Formula & Space group & Case & Functional & Result \\
\hline
Sr2PbSnO6 & P4/mmm & - & PW91 & formation energy -1.9 eV per atom \\
In3GaPAs3 & Pmm2 & uniaxial strain ε = +0.75% along [100] & DFT-PBEsol & volume 26 Å3/atom \\
Cu3Mg2CdSb4 & P-42m & under an applied pressure of 4 GPa & CHGNet 0.3.0 (machine-learned potential) & volume 24 Å3/atom \\
Ca2ZrHfO6 & P4/mmm & - & WC & computed min. direct gap 3.465 eV \\